Simulation summary

Task: estimate the the learned potential PET-MAD, at its own relaxed structure and not DFT's result for LaYMgO$_{4}$ (space group P-3m1, trigonal).
Answer: MLIP-relaxed volume 14.04 Å^3/atom, MLFF-predicted E$_{form}$ after MLFF relaxation -3.461 eV atom⁻¹ and MLIP energy above competing phases (MLIP-relaxed structures) 100 meV/atom

Q: What does r2SCAN+U give for MnTiO$_{2}$(OH)$_{2}$ (space group Fdd2, orthorhombic)?
A: The bulk modulus B$_{0}$ is 108 GPa.

Task: estimate the r²SCAN result for the (001) surface of Nb3Ni2Si3 (space group Cmcm) (no spin).
Answer: workfunction 4.98 eV

Q: What does r²SCAN give for Au$_{2}$RuO$_{5}$ (space group P2$_{1}$/c, monoclinic)?
A: The cell volume per atom is 12.0 Å^3/atom.

Q: What does r2SCAN+rVV10 give for YSnVS$_{5}$ (space group P4/nmm, tetragonal)?
A: The largest local moment is 1.90 μ_B, the saturation magnetic polarisation J$_{s}$ is 0.00 T, the absolute DOS spin polarization at E$_{F}$ is 0.00 % and the energy change from FM to the most stable non-FM ordering is -172 meV per magnetic atom.

Task: estimate the r2SCAN+rVV10 result for CaGaAlSe$_{4}$ (space group P4/nbm, tetragonal).
Answer: rigidity modulus 23 GPa and elastic modulus (E) 58 GPa

Q: What does PBEsol give for Sc$_{2}$WOs$_{4}$IrB$_{2}$ (space group P4/mbm, tetragonal)?
A: The heat of formation is -0.49 eV atom⁻¹.

Task: estimate the r2SCAN+U result for Pt2CrTiO6 (space group Pm).
Answer: mass per unit volume 8.99 g cm⁻³, signed distance to the hull of all other phases (positive above) 42 meV/atom and electronic density of states at the Fermi level N(E$_{F}$) 0.10 per eV per atom

Task: estimate the LAK result for Be$_{2}$AlP$_{5}$ (space group I-4, tetragonal).
Answer: magnetic moment per atom 0.00 μB/atom

Task: estimate the r²SCAN result for MnCo$_{2}$CuInSi (space group P4mm, tetragonal) (remark: the magnetic order is undecided).
Answer: largest local moment 3.43 μ_B, saturation magnetic polarisation J$_{s}$ 0.72 T, absolute DOS spin polarization at E$_{F}$ 51 % and energy change from FM to the most stable non-FM ordering 0.0 meV per magnetic atom

Task: estimate the r²SCAN result for Mn$_{2}$Co$_{3}$ (space group R-3m, rhombohedral).
Answer: rigidity modulus 77 GPa and elastic modulus (E) 197 GPa

Q: What does r²SCAN give for Cu$_{2}$VO$_{5}$ (space group Pnnm, orthorhombic)?
A: The mass per unit volume is 4.13 g cm⁻³, the signed distance to the hull of all other phases (positive above) is 53 meV/atom and the cohesive energy per atom is 4.77 eV atom⁻¹.

Task: estimate the r²SCAN result for FeHf$_{2}$ZrN$_{5}$ (space group P1, triclinic).
Answer: calculated E$_{g}$ 0.34 eV

Q: What does HSE06 give for CdBr$_{2}$Cl$_{3}$ (space group P-1, triclinic)?
A: The calculated smallest valence-to-conduction band separation at the same k-point is 2.60 eV and the calculated SOC-corrected band gap is 2.51 eV.

Q: What does r2SCAN+rVV10 give for Pd$_{2}$S (space group Pmna, orthorhombic)?
A: The cell volume per atom is 16.3 Å^3/atom.

Task: estimate the r²SCAN result for Si$_{3}$B$_{4}$ (space group P-1, triclinic).
Answer: cell volume per atom 13.0 Å^3/atom

Q: What does r2SCAN+rVV10 give for Mo$_{2}$SiO$_{7}$ (space group P2$_{1}$, monoclinic)?
A: The cell volume per atom is 12.9 Å^3/atom.

Q: What does r2SCAN fit to orders give for MnTiO4 (space group I41md) (transition: Néel)?
A: The paramagnetic Curie temperature θ$_{p}$ by total-energy mapping of magnetic orders is -89 K.

Task: estimate the r²SCAN result for the (010) facet of FeSi (iron monosilicide) (space group P2$_{1}$/c, monoclinic).
Answer: E$_{surf}$ 1.95 J m⁻²

Task: estimate the r²SCAN result for MgZr$_{2}$O$_{5}$ (space group C2/m, monoclinic).
Answer: bulk modulus B$_{0}$ 146 GPa

Q: What does r2SCAN+U give for BaYNiO$_{4}$ (space group Cmcm, orthorhombic) (remark: the magnetic order is undecided)?
A: The magnetic moment per atom is 0.14 μB/atom.

Q: What does r²SCAN give for Sc3Sn4B (space group P2/c)?
A: The cell volume per atom is 21.1 Å^3/atom.

Task: estimate the r²SCAN result for Na$_{4}$CdFe$_{2}$SnO$_{8}$ (space group C2/m, monoclinic).
Answer: magnetic moment per atom 0.00 μB/atom

Q: What does r²SCAN give for the (211) Co$_{6}$NiGe surface (space group Fm-3m, cubic)?
A: The E$_{surf}$ is 2.08 J m⁻².